tungsten diarsenide (C2/m, No. 12), substitutional Sb impurity at the As site (8-fold site), 1 in 24 by r2SCAN-L → density of states within about 0.4 eV of the Fermi level 0.409 states/eV per atom
Cu3Au-type PdCu3, substitutional Fe impurity at the Cu site, 1 in 24 by GGA-PBEsol → density of states within about 0.4 eV of the Fermi level 0.404 states/eV per atom, spin polarisation near the Fermi level -16.54 %, net spin moment of the cell 3.855 μB, largest spin moment on one atom 3.118 μB
Ta-Mo-Ir compound TaMoIr2 (P4/mmm, No. 123), neutral missing Ta atom, 32-atom cell by LDA → density of states within about 0.4 eV of the Fermi level 0.879 states/eV per atom
Al-Pt compound Al3Pt2 (P-3m1, No. 164) by r²SCAN → density of states within about 0.4 eV of the Fermi level 0.180 states/eV per atom
CdHgOSe (Pca2_1, No. 29) by r²SCAN → density of states within about 0.4 eV of the Fermi level 0.222 states/eV per atom
titanium copper oxide Ti3Cu2O (P4_132, No. 213), substitutional Mn impurity at the Cu site, 1 in 8 by AM05 → density of states within about 0.4 eV of the Fermi level 0.973 states/eV per atom, spin polarisation near the Fermi level 0.42 %, net spin moment of the cell 1.306 μB, largest spin moment on one atom 2.412 μB
Mg-La-In compound MgLa12In3 (P4/mmm, No. 123) by HISS → density of states within about 0.4 eV of the Fermi level 1.049 states/eV per atom
hafnium zirconium nitride Hf5ZrN6 (Cm, No. 8), neutral missing N atom (site 4 of 6), 36-atom cell by r²SCAN → density of states within about 0.4 eV of the Fermi level 0.255 states/eV per atom
Ir-Au compound IrAu8 (I4/mmm, No. 139), substitutional Cu impurity at the Au site (next to 11 Au and 1 Ir), 12.5% Cu by r²SCAN → density of states within about 0.4 eV of the Fermi level 0.507 states/eV per atom
Sc2MnAlC (C2/m) by r²SCAN → density of states within about 0.4 eV of the Fermi level 0.357 states/eV per atom
Y-Pt-Ni compound Y3Pt2Ni (P2_1/m, No. 11), substitutional Ca impurity at the Y site (next to 1 Ni and 6 Pt), 1 in 12 by BEEF-vdW → density of states within about 0.4 eV of the Fermi level 0.644 states/eV per atom
aluminum tantalum carbide Al4Ta2C5 (C2/m, No. 12), neutral missing Al atom (4-fold site), 33-atom cell by r²SCAN → density of states within about 0.4 eV of the Fermi level 0.281 states/eV per atom
Mn5Si3-type Y5Si3, substitutional Pb impurity at the Si site, 1 in 12 by r²SCAN → density of states within about 0.4 eV of the Fermi level 0.563 states/eV per atom
Hf-Ti-Ni compound HfTiNi8 (P4/m, No. 83) by HSE06 → density of states within about 0.4 eV of the Fermi level 0.659 states/eV per atom, shear modulus (Hill average) 54.39 GPa, Young's modulus (Hill average) 149.3 GPa, Poisson's ratio (Hill average) 0.372, longitudinal speed of sound in a polycrystal 5.229 km/s, transverse speed of sound in a polycrystal 2.357 km/s
A15 Mo3Ge (Pm-3n, No. 223), substitutional Li impurity at the Mo site, 1 in 24 by optPBE-vdW → density of states within about 0.4 eV of the Fermi level 0.531 states/eV per atom
Sr-Ag-Al compound SrAg3Al2 (P6/mmm, No. 191), substitutional In impurity at the Ag site, 1 in 18 by r2SCAN+SOC → density of states within about 0.4 eV of the Fermi level 0.409 states/eV per atom